RPBE//r²SCAN+rVV10 run on α-cristobalite SiO2(101) with 4.9 single silanols per nm², reaction O-WF5* + H2Se → O-WF4(SeH)* + HF (co-reactant's ligand exchange; following O-H* + WF6 → O-WF5* + HF; the grafted W is bonded to one O of the surface), 1.63 nm² cell (remark: not checked against measurements) finished: reactant adsorption energy (negative if bound) = 0.04 eV, E(separated products) − E(separated reactants) = 0.78 eV, E_rxn at the preferred site among those considered (non-interacting reactants to non-interacting products) = 0.57 eV, reaction energy ΔE_r before product desorption, referenced to the separated reactants = 0.68 eV, ΔE_des (gaseous product) = 0.10 eV
rev-vdW-DF2//r²SCAN+rVV10 run on β-Si3N4(0001) with 6.0 NH2 and 6.0 NH per nm², reaction N-SiH2(NEt2)* + N2H4 → N-SiH2(NHNH2)* + HNEt2 (co-reactant's ligand exchange; following N-H* + SiH2(NEt2)2 → N-SiH2(NEt2)* + HNEt2; the grafted Si is bonded to one NH of the surface), 1.50 nm² cell (remark: not checked against measurements) finished: reactant adsorption energy (negative if bound) = -0.40 eV, E(separated products) − E(separated reactants) = -0.03 eV, reaction energy ΔE_r before product desorption, referenced to the separated reactants = -0.31 eV, ΔE_des (gaseous product) = 0.28 eV
RPBE//r²SCAN+rVV10 run on Si(100)-(2×1)-H with singly H-terminated dimer atoms, reaction Si-H* + VOCl3 → Si-VOCl2* + HCl (ligand exchange on a hydrogen-ended surface), 1.18 nm² surface cell (remark: not checked against measurements) finished: adsorption energy before reaction (negative if bound) = 0.31 eV, energy of reaction between isolated reactants and isolated products = 1.08 eV, energy of the adsorbed products relative to the separated reactants, before desorption = 1.84 eV
rev-vdW-DF2//r²SCAN+rVV10 run on Ge(100)-(2×1), SH + H on every dimer, non-alternating (all SH on the same side of the dimer row), reaction S-H* + Ti(NMe2)4 → S-Ti(NMe2)3* + HNMe2 (first ligand exchange), 1.28 nm² surface cell (remark: not checked against measurements) finished: adsorption energy before reaction (negative if bound) = -0.63 eV, energy of reaction between isolated reactants and isolated products = -0.72 eV, energy change from the separated reactants to the separated products, at the energetically preferred site found = -1.03 eV, energy of the adsorbed products relative to the separated reactants, before desorption = -1.23 eV, energy required to desorb the gaseous product = 0.50 eV
RPBE//r²SCAN+rVV10 run on diamond(100)-(2×1), with one H on each dimer atom, etch step H(g) → H (on its neighbour C), with the surface's C-C parted (the first reaction of H• near the C-C back bond of (*C)2(*CH)CH), 1.01 nm² cell (remark: not checked against measurements) finished: adsorption energy before reaction (negative if bound) = 0.09 eV, reaction energy referenced to the separated reactants = 0.83 eV
rev-vdW-DF2//r²SCAN+rVV10 run on otherwise clean InN(10-10) surface, reaction AlCl3(g) + NH2* → NH(AlCl2)* + HCl(g) (exchange with a surface group; the two bonds swap partners) at a surface In atom, H adsorbed on a neighbouring N atom, 1.61 nm² slab cell (remark: not checked against measurements; the surface rearranged as it relaxed) finished: adsorption energy before reaction (negative if bound) = -3.34 eV
HSE06-D3(BJ)//r²SCAN+rVV10 run on fluorinated α-Al2O3(0001), with 10.2 F per nm², ligand transfer F* + HI → I* + HF, which hands I to a top Al atom (originally bonded to 2 O and 2 F), 1.37 nm² cell (remark: not checked against measurements; the starting site has a lower form) finished: adsorption energy before reaction (negative if bound) = -0.37 eV, E_rxn, isolated reactants to isolated products = 0.04 eV, ΔE from separated reactants to adsorbed products, prior to desorption = -0.06 eV, E_des(product) = 0.11 eV
RPBE//r²SCAN+rVV10 run on amorphous HfO2 surface with an F coverage of 6.7 nm⁻², etch step *HfF4 + HCl(g) → *HfF4-Cl + H (on 1 O), where Cl is shared with Hf (HCl splitting its H-Cl bond), initial first coordination shell of one Hf: O at 1.96, 2.03, 2.03 Å and F at 2.16, 2.18, 2.25, 2.43 Å, in-plane cell area 1.19 nm² (remark: not checked against measurements; one patch of a glass that a learned potential made; one site of one small amorphous model; the surface is metastable, as it has a lower form) finished: adsorption energy before reaction (negative if bound) = -0.18 eV
RPBE//r²SCAN+rVV10 run on hydroxylated bixbyite In2O3(111), OH_br density = 3.4 nm⁻² (br = bridging), reaction O-H* + SnI4 → O-SnI3* + HI (first ligand exchange), 1.78 nm² surface cell (remark: not checked against measurements) finished: adsorption energy before reaction (negative if bound) = 0.37 eV, energy of reaction between isolated reactants and isolated products = 1.24 eV, energy change from the separated reactants to the separated products, at the energetically preferred site found = 0.86 eV, energy of the adsorbed products relative to the separated reactants, before desorption = 1.47 eV, energy required to desorb the gaseous product = -0.23 eV